| Compound | Symmetry | Case | Functional | Result |
|---|---|---|---|---|
| Sn4O7 | P21/c | - | r²SCAN | volume 14 Å³/atom |
| Ge3P4 | P-43m | - | r²SCAN | bulk modulus 64 GPa |
| ZrNb2C3 | P-3m1 | - | PBEsol | logarithmic mean energy of the phonons that couple 29.2 meV; London penetration depth without defects 54 nm; coherence length without defects 83 nm; spread of the superconducting gap over the Fermi surface 50 %; product of λ and the phonons' mean square energy 1112 meV² |
| Sm2O2(O2) | C2/m | - | r²SCAN | volume 14 Å³/atom |
| Ga2Ge2TeSe | R3m | - | HSE06 | theoretical band gap 0.9 eV |
| HgPt3S4 | P21/c | - | r2SCAN+rVV10 | density 9.67 g/cm³; energy above competing phases 29 meV/atom; cohesive energy 4.36 eV/atom |
| Ti2NbHgB4 | P-6m2 | - | r²SCAN | formation energy -0.8 eV/atom |
| Sr2Y2N3 | R-3m | spin-orbit: if heavy | r²SCAN | resistivity at 300 K of a square wire 8 nm wide in r2SCAN, with any correction for spin-orbit coupling 29.0 μΩ cm |
| Mg8Ti3TaCO7N4 | P3m1 | - | r²SCAN | formation energy -2.4 eV/atom |
| orthorhombic CoTe2 | - | - | r²SCAN | largest atomic moment 1.17 μB; magnetisation 0.17 T; size of the spin polarisation at Fermi level 100 %; lead of parallel spins over the best other order 86 meV per magnetic atom |
| thiospinel CoRh2S4 | Fd-3m | double counting: following, bands: r2scan, kelvin: 600, wavelength: 633 | r2SCAN+DMFT at 600 K with no U on the anions | reflectance at 633 nm by DMFT 39 %; absorption coefficient at 633 nm by DMFT 26.0 per μm; photon energy at which an insulator's absorption reaches 5 per μm by DMFT 0.8 eV; solar absorptance of an insulator's 200 nm film by DMFT 92 % |
| WBO4 | Amm2 | - | r2SCAN+U | volume 10 Å³/atom |